| Crystal | System | Method | Remark | Base-10 logarithm of the equilibrium fractional coverage of the intact adsorbate at 250 °C, without reactions |
|---|---|---|---|---|
| amorphous HfO2 with 6.7 OH per nm² | tetrakis(dimethylamido)hafnium adsorbed on a full inhibitor layer of p-toluidine (bound by toluidine + OH* → C7H8N* + H2O; 4.2 per nm²), 1.19 nm² cell, gas at 10 Pa | transition-state theory on ωB97M-V//r2SCAN+rVV10 | not checked against measurements; one patch of a glass that a learned potential made; with estimated vibrations | -8.7 |
| methylated amorphous SiO2 (a model of SiOCH), with 2.8 Si-CH3 and 1.4 OH per nm² | dimethylamine adsorbed on a full inhibitor layer of (dimethylamino)trimethylsilane (bound by SiMe3(NMe2) + H* → SiC3H9* + C2H7N; 0.7 per nm²), 1.45 nm² cell, gas at 10 Pa | transition-state theory on HSE06-D3(BJ)//r2SCAN+rVV10 | r2SCAN+rVV10 missed its lab check on layers' densities and losses; one patch of a glass that a learned potential made; the slab may have a lower form | -8.4 |
| bare copper(111) | (2,4-dimethylpentadienyl)(ethylcyclopentadienyl)ruthenium adsorbed on a full inhibitor layer of 3-hexyne (bound by hexyne → C6H9* + ½ H2; 2.7 per nm²), A = 1.48 nm², P = 10 Pa | transition-state theory on r2SCAN+rVV10 | not checked against measurements; with estimated vibrations | -9.6 |
| TiN(111), with a full layer of O in the places of the next N, and H on one O in three, carrying the product of Ru(chd)(CO)3 → Ru(chd)(CO)2* + CO | H2 adsorbed, 0.93 nm² cell, gas at 10 Pa | transition-state theory on r2SCAN+rVV10 | not checked against measurements | -7.6 |
| bare W(110) | H2 adsorbed on a full inhibitor layer of CF3COOH (bound by CF3COOH → C2OF3* + O* + ½ H2; 3.4 per nm²), 1.48 nm² cell, gas at 10 Pa | transition-state theory on rev-vdW-DF2//r2SCAN+rVV10 | r2SCAN+rVV10 missed its lab check on layers' densities and losses | -10.7 |
| amorphous MoO3 with 4.1 OH per nm² (a model of molybdenum's native oxide), carrying the product of O-H* + Ru(EtCp)(dmpd) → O-Ru(EtCp)* + Hdmpd | H2 adsorbed, A = 1.46 nm², P = 10 Pa | transition-state theory on rev-vdW-DF2//r2SCAN+rVV10 | not checked against measurements; one patch of a glass that a learned potential made; the precursor's own reaction is doubtful | -7.2 |
| bare ruthenium(0001) | HfCl4 adsorbed on a full inhibitor layer of 1-octanethiol (bound by OctSH → C8H17S* + ½ H2; 5.7 per nm²), less one molecule per cell,, A = 1.57 nm², P = 10 Pa | transition-state theory on r2SCAN+rVV10 | not checked against measurements; it binds more strongly between the inhibitors; rates may be too high at low temperature; the reference layer relaxed to a lower form; with estimated vibrations | -10.1 |